DFT (r2SCAN) gives Ca₂ScNi₉ [No. 166] a net magnetization of 0.18 T and a spin polarization at the Fermi level of -38 %.